Within r2SCAN, the V_Rh–N complex in AlRh (Pm-3m, cubic) (remark: not checked against measurements) is found to have a base-10 logarithm of the number of vacancies per host atom needed to bind half of the nitrogen atoms at 100 °C of -32.7, a base-10 logarithm of the number of vacancies per host atom needed to bind half of the nitrogen atoms at 400 °C of -18.2 and a base-10 logarithm of the number of vacancies per host atom needed to bind half of the nitrogen atoms at 800 °C of -11.5.
Within transition-state theory on r2SCAN+rVV10, the reaction O-H* + Mo(PhEt)2 → O-Mo(PhEt)(PhEt·H)* (Mo(PhEt)2 = bis(ethylbenzene)molybdenum) at a full inhibitor layer of acetic acid (bound by AcOH + OH* → C2H3O2* + H2O; 3.4 per nm²) on a-SiO2 (4.1 OH/nm²) (cell footprint 1.45 nm², gas pressure set to 10 Pa) (remark: not checked against measurements; a spectator ligand has slipped on or left its metal; one patch of a glass that a learned potential made; the product can fall back, so it assumes a further step that takes 1 s; the slab has a lower form; with estimated vibrations) is found to have a log10 of the site-normalised net rate (s⁻¹) at 150 °C, parallel reactions not considered of -31.0, a log10 of the site-normalised net rate (s⁻¹) at 250 °C, parallel reactions not considered of -28.1 and a log10 of the site-normalised net rate (s⁻¹) at 350 °C, parallel reactions not considered of -26.1.
Within PBEsol, Cl at the coincidence interface of Cu(111) with bcc Ta(110) (one solute atom per 0.78 nm², matched at 14:10 surface cells, rotated by 10.2°, Ta strained by 3.1% and -2.7%) (remark: the same calculation in r2SCAN missed its lab check; an idealized interface, with no sites tried inside the Ta; the conductor would break within itself first) is found to have a change in ideal work of separation per segregant atom, Rice-Wang thermodynamic model, segregant on the Cu fracture surface (negative if embrittling) of -2.55 eV.
The removal of one surface atom as GaF3(g) on initially bare (110)-oriented GaAs after a surface uptake of 8.9 × 10¹⁴ HF/cm² (1.35 nm² surface cell) was studied in r2SCAN+rVV10 (remark: not checked against measurements; an upper bound), where its lowest removal energy found among the sites, with any ligands supplied by the surface equals 4.12 eV.
Within HSE06+rVV10 on r2SCAN+rVV10 geometries, one In atom on free-standing monolayer 1H-MoSe2 with two neighbouring empty Se columns (where it lands, in a periodic sheet of 77 atoms) is found to have a highest occupied eigenvalue aligned to the electrostatic vacuum potential on the atom's side of -5.25 eV and a lowest unoccupied eigenvalue aligned to the electrostatic vacuum potential on the atom's side of -4.43 eV.
Within RPBE//rev-vdW-DF2, loss of one O atom from adsorbed CH2C(CH)O to the surface, forming CH2CCH* and O*, on Si-terminated NiSi2(111) (remark: not checked against measurements) is found to have a Δ_rE for separately adsorbed species of 0.32 eV.
Within transition-state theory on HSE06-D3(BJ)//r2SCAN+rVV10, the reaction O-H* + Si(nPr)(OMe)3 → O-Si(nPr)(OMe)2* + MeOH (Si(nPr)(OMe)3 = trimethoxy(propyl)silane) on amorphous WO3 with an OH density of 4.1 nm⁻², as a model of native W oxide (cell footprint 1.46 nm², gas pressure set to 10 Pa) (remark: not checked against measurements; an upper limit; one patch of a glass that a learned potential made) is found to have a k_B T² d ln k_des/dT for the gaseous product at 250 °C of 0.65 eV and a log10(k_des/s⁻¹) of the gaseous product at 250 °C of 11.3.
Within HSE06, wurtzite GaN doped with 4.17% Dy on the cation sites (fully relaxed, single Ga46Dy2N48 SQS) (remark: not checked against measurements) is found to have a κ_⊥ (static, perpendicular to c, fixed strain) of 9.53 and a static dielectric constant parallel to c at constant strain, ε_∥^S of 10.66.
Within RPBE//r2SCAN+rVV10, the reaction Hf(NH3)2* + 4 F* → Hf vacancy + HfF4(NH3)2(g) at a top Hf atom (originally bonded to already come out onto the surface, 6.3 Å from its site, and has 6 F) on m-HfO2(-111) fluorinated to 18.3 F per nm² (rebuilt surface structure, A_cell = 1.31 nm²) (remark: not checked against measurements; the surface has many rebuilt forms, and lower ones may exist; the surface is metastable, as it has a lower form) is found to have an etch product desorption energy of 1.00 eV.
Within r2SCAN, a Zn atom (bonded to 5 O; 3.92 Å from the defect) at an O vacancy holding one H (charge -1; as H on metal; the missing O was bonded to 1 In and 3 Zn; nearest metals In at 1.4 Å, Zn at 2.2 Å, Zn at 2.4 Å, Zn at 3.0 Å and In at 3.2 Å) in amorphous InGaZnO4 (remark: not checked against measurements; a learned potential made the glass; metals trap two of the electrons, and in HSE06 such forms are almost never as stable as charge +1; includes a lasting rearrangement of the glass; without the cell's charged background, about 0.2 eV higher per unit of positive charge; with the core hole its sign may differ) is found to have an initial-state ΔBE(Zn 1s) vs. the Zn mean in the defect-free film of -0.04 eV and an initial-state Zn 1s core-level binding energy shift relative to the same atom in the defect-free structure of 0.12 eV.
A Si atom (in SiH3; bonded to 3 H, and to Si of the surface) of the adsorbed product of the step Si-H* + SiH3(NiPr2) → Si-SiH3* + HNiPr2 on H–Si(100)(2×1) with one Si–H bond per dimer atom (0.85 nm⁻² coverage) was studied in HSE06 ΔSCF on r2SCAN+rVV10 geometries (remark: its lab check passed, but had no case like this; the product may have lower forms), where its Si 2p3/2 binding energy (referenced to the vacuum level of the adsorbate-free surface, calibrated to one measured line) equals 104.82 eV and its Si 2p3/2 core-level shift with respect to the substrate line equals 0.91 eV.
a freestanding ZrO2 membrane with (111) faces and 3 cation layers, derived from the polar oIII polymorph (Pca2_1) (polar along c, each face carrying 4 × 2 F in place of 4 O per 46 Å²) was studied in HSE06 on r2SCAN+rVV10 geometries (remark: not checked against measurements; includes the effect of the field from its faces' net charge; it may have no barrier to the lower form; only metastable), where its slab excess energy over the bulk crystal and isolated HF and H2O at 0 K, divided by the combined area of both faces equals -0.901 J/m2, its relative energy ΔE with the bulk m-phase (P21/c) and isolated HF and H2O at 0 K as reference states equals -366.4 meV per cation and its reaction energy relative to the bare film per O replaced by 2 F, consuming HF and releasing H2O (negative if favorable) equals -1.494 eV.